DFT results

α-cristobalite SiO$_2$(101) with 4.9 Q3 silanols (single Si-OH) per nm², reaction O-SnMe(NMe2)2* + O3 → O-Sn(NMe2)2(OOOMe)* (oxidant's insertion; following O-H* + SnMe(NMe2)3 → O-SnMe(NMe2)2* + HNMe2; the grafted Sn is bonded to one O of the surface), 1.63 nm² cell by transition-state theory on HSE06-D3(BJ)//r2SCAN+rVV10 (remark: not checked against measurements; a spin crossing wasn't calculated; a structure isn't fully relaxed; its electronic state is in doubt; one determinant describes ozone poorly; the surface has already gained unpaired spins) -> common logarithm of the rate constant in s⁻¹ for the adsorbed reactant to cross the barrier at 100 °C -3.5, common logarithm of the rate constant in s⁻¹ for the adsorbed reactant to cross the barrier at 200 °C -0.1, common logarithm of the rate constant in s⁻¹ for the adsorbed reactant to cross the barrier at 300 °C 2.2, common logarithm of the rate constant in s⁻¹ for the adsorbed reactant to cross the barrier at 400 °C 3.8